Computed values

[MACE-MPA-0 (machine-learned potential)] silver aluminate in #33: E_form = -2.03 eV/atom
[hybrid DFT (HSE06)] Mo4W2Nb3 in #164 (remark: doubtful: it includes the strain energy of another functional's geometry): E_form = -0.11 eV/atom
[DFT-LDA] NaK2P in #216: E_form = -0.35 eV/atom
[MS-B86bl] InCuAuPd in #47: E_form = -0.29 eV/atom
[vdW-DF3-opt1] AgAu in #187: E_form = -0.04 eV/atom; vs measured: Ag0.5Au0.5 (alloy, Fm-3m): formation enthalpy -0.95 kcal/mol, or -0.0412 eV/atom (solid solution)
[hybrid DFT (HSE06)] ordered Cd0.4Zn0.6S0.6Te0.4 in #8: E_form = -0.73 eV/atom
[hybrid DFT (HSE06)] Al2Ga2SnAs2Se in C2: E_form = -0.40 eV/atom
[DFT (PBEsol)] Ni2PdS4 in Cmmm (remark: doubtful: two programs disagree under PBEsol): E_form = -0.27 eV/atom
[DFT (r2SCAN)] SrClI in #129: E_form = -2.50 eV/atom
[DFT (PBEsol)] SnInNiPd in #216: E_form = -0.26 eV/atom
[optPBE-vdW] SnBiSbTe4 in #160: E_form = -0.22 eV/atom
[rVV10] ZnHg3PbS5 in #160 (remark: doubtful: it includes the strain energy of another functional's geometry): E_form = -0.34 eV/atom
[DFT (PBEsol)] GaIn2Sc3N6 in #164: E_form = -0.95 eV/atom
[WC] In5NiTi in #123 (remark: doubtful: it includes the strain energy of another functional's geometry): E_form = -0.03 eV/atom
[TPSS] Ir2SrSi2 in #139: E_form = -0.85 eV/atom
[SevenNet-0 (machine-learned potential)] La2B2O4SeS in Cm: E_form = -2.59 eV/atom
[r²SCAN+D3(BJ)-ATM] Nb2ScK3O8 in #164: E_form = -2.84 eV/atom
[PET-OMat-S (machine-learned potential)] ZrSc3 in #123: E_form = 0.04 eV/atom
[DFT (r2SCAN)] Na2ZnSiSe4 in I-4: E_form = -0.95 eV/atom
[DFT (r2SCAN)] AgCdTi4 in #123: E_form = -0.07 eV/atom
[DFT (PBEsol)] ordered Sn0.4Si0.2Ge0.4 in #44: E_form = 0.08 eV/atom
[rev-vdW-DF2] CoPt3Fe2 in #12 (remark: doubtful: it includes the strain energy of another functional's geometry): E_form = -0.16 eV/atom
[DFT (r2SCAN)] WBaS4 in #88: E_form = -1.25 eV/atom
[rMS-RPBEl] CaSiO2S in #99: E_form = -2.06 eV/atom
[DFT (r2SCAN)] IrLaCaSr2 in #123: E_form = -0.25 eV/atom
[hybrid DFT (HSE06)] AgTl2AlF6 in Fm-3m: E_form = -2.48 eV/atom
[hybrid DFT (HSE06)] La2Pd2PSbO2 in P4mm: E_form = -2.01 eV/atom
[SevenNet-0 (machine-learned potential)] MgHgIn2F10 in P-1: E_form = -2.41 eV/atom
[optB86b-vdW] Sn8Rh3Co in #89 (remark: doubtful: it includes the strain energy of another functional's geometry): E_form = -0.33 eV/atom
[rVV10] V2Te in P4/nmm: E_form = -0.09 eV/atom
[DFT (r2SCAN)] NiPt2Fe in #123: E_form = -0.30 eV/atom
[hybrid DFT (HSE06)] Rb2H2S in #139: E_form = -0.64 eV/atom